Computed values

formula	space group	system	method	remark	result
strontium monoxide (SrO)	Fm-3m	brittle cleavage parallel to the (211) crystallographic plane, stepped fracture surface, lateral cell size 7.30 Å by 8.94 Å	r2SCAN+rVV10 on r2SCAN geometries	not checked against measurements; may depend on the slab's thickness	relaxed work of separation W_sep for the lowest-energy structure found with r2SCAN (both surfaces combined) 2.94 J/m2
CoSi2	Fm-3m	Mg on Si's site near Si on Co's site	PBEsol	not checked against measurements	E_f − E_f(Mg_Co) -0.71 eV
a regular Si-Si bond with added 2 F near the interface of SiO2 on Si0.75Ge0.25(001) strained to Si	-	1.5 Å into the Si0.75Ge0.25 from interface 1	HSE06	one site in one model; includes a wider rearrangement of the stack; its depth differs with its charge; not checked against measurements	binding energy of 2 F relative to free atoms (positive = bound), in charge state 0 before and after 8.91 eV; dissociation energy into 2 free F atoms, Fermi level at the VBM of Si0.75Ge0.25 8.91 eV; binding energy relative to 2 free F atoms (positive if bound), Fermi level at mid-gap of Si0.75Ge0.25 8.91 eV; energy to remove 2 F atoms to the free-atom limit, Fermi level at the bottom of the Si0.75Ge0.25 conduction band 8.91 eV
a-GaZnO (Ga:Zn = 2:1)	-	O atom (bonded to 3 Ga; 3.04 Å from the defect) at an O vacancy (charge +2; the missing O was bonded to 3 Ga; nearest metals Ga at 2.5 Å, Ga at 3.3 Å, Zn at 3.3 Å, Zn at 3.4 Å and Ga at 3.5 Å)	HSE06 on r2SCAN geometries	such values missed their lab check; a learned potential made the glass; includes a lasting rearrangement of the glass	¹⁷O quadrupole coupling constant (C_Q) 5.22 MHz